DFT (PBE) gives hexagonal PbAgY (P-62m) a lattice constant a of 7.557 Å, a lattice constant c of 4.569 Å, a density of 8.905 g/cm³, a mean distance to the nearest neighbour of 3.010 Å and a shortest distance between two atoms of 2.905 Å.
hybrid DFT (HSE06) gives a 2D sheet of rhombohedral BiSbSe3 (R3m) (N = 3 layers) a theoretical band gap of 0.55 eV.
DFT (LDA) predicts that a (0001) film of Pt2Rh (about 14 Å thick ({111} on the underlying cubic axes)) has a work function of 5.99 eV.
DFT (LDA) gives Ba2TiSnO6 (Fm-3m) a mean electronic relative permittivity of 5.274, a long-wavelength refractive index (mean over directions) of 2.296 and a birefringence (extraordinary less ordinary index) of 0.000.